* rhombohedral As3 Cd4 Na1 (#166): r2SCAN meta-GGA density 5.90 g/cm³, energy above competing phases -9 meV/atom, cohesive energy 2.06 eV/atom, states at Fermi level 0.00 per eV per atom
* scheelite-type BaMoO4: r2SCAN meta-GGA density 4.91 g/cm³, energy above competing phases -116 meV/atom, cohesive energy 5.93 eV/atom [experiment: density 4.975 g/cm³ (298 K)]